{"formula": "Co3 Ir5", "sg": "Cmmm, No. 65", "xc": "r2SCAN", "mean Bader basin volume (Co) [Å³]": 9.5, "mean Bader basin volume (Ir) [Å³]": 15.3}